Calculated properties

Task: estimate the r²SCAN+rVV10 result for the etch step (*Si)2(*SiH)GeH + H2O2(g) → (*Si)2GeH(OH) + *SiH(OH) (H2O2 breaking the Ge-Si dimer bond; Ge in place of the reacting Si atom) on H-terminated Si(100)-(2×1), one H per dimer atom (1.18 nm² cell).
Answer: ZPVE correction to the adsorption energy before reaction 0.03 eV and ZPVE correction to ΔE_rxn (product relative to separated reactants) 0.06 eV

Task: estimate the r²SCAN+rVV10 result for the etch step (*O)3Zr(OH) + HCl(g) → (*O)3ZrCl + H2O(g) (HCl replacing OH; Zr in place of the reacting Si atom) on hydroxylated (101) face of α-cristobalite (SiO2) bearing 4.9 Q³ silanols per nm² (1.63 nm² cell) (remark: a lower adsorbed state, with the proton already passed, may exist).
Answer: change in zero-point energy upon adsorption, before reaction 0.06 eV